Simulation summary

Sb2SSeTe(010) (#11), 6.1 Å film / HSEsol (remark: doubtful: the cell's symmetry or starting geometry may have kept it from a lower structure) / theoretical minimum direct band gap: 0.301 eV
chalcopyrite GaCuS2(110), 7.5 Å film / DFT (PBEsol) / theoretical minimum direct band gap: 1.479 eV [experimental value: bulk GaCuS2 (chalcopyrite, I-42d): band gap 2.49 eV (direct)]
Mo4S5SeTe2 (#8), nanosheet, 1 layer / PBE0@PBE / theoretical minimum direct band gap: 2.597 eV
SnGe(110) (#216), 4.4 Å film, hydrogen-capped / DFT (PBEsol) / theoretical minimum direct band gap: 1.794 eV
AlInSb2(11-20) (#160), 6.8 Å film / DFT (PBEsol) (remark: doubtful: the gap is so narrow that the bands may be crossed or inverted) / theoretical minimum direct band gap: 0.312 eV
chalcopyrite-type ZnGeP2(110), 3.9 Å film / DFT (PBE) / theoretical minimum direct band gap: 1.367 eV [experimental value: bulk ZnGeP2 (chalcopyrite, I-42d): smallest direct gap 2.37 eV (298 K)]
Na4OBr2(001) (#139), 7.3 Å film / DFT (PBE) / theoretical minimum direct band gap: 2.226 eV
Bi4PO4Cl (C2/m) / vdW-DF-C09 / theoretical minimum direct band gap: 0.230 eV